r2SCAN+rVV10 predicts that scandium-doped tetragonal ZrO2 (space group P42/nmc) with Sc on 6.25% of its cation sites and compensating vacancies on 1.56% of its O sites (-2% biaxial strain relative to the polar phase's (001) plane, lowest-energy orientation for this phase, one Zr30Sc2O63 SQS cell) has a mean qB(Sc) of 2.12 e, a mean qB(Zr) of 2.69 e and a mean qB(O) of -1.35 e.